{"formula": "decomposition of adsorbed Rh(acac)(CO) to adsorbed Rh(CO) and adsorbed acetylacetonate on the (100) surface of rhodium", "case": "acac: acetylacetonate", "xc": "rev-vdW-DF2", "Rh-O distance in the transition state (breaking bond) [Å]": 3.12, "magnitude of the transition state's imaginary frequency (rigid slab) [cm-1]": 61, "net Bader charge on the adsorbate in the transition state [e]": -0.95, "zero-point correction to the forward barrier [eV]": -0.03}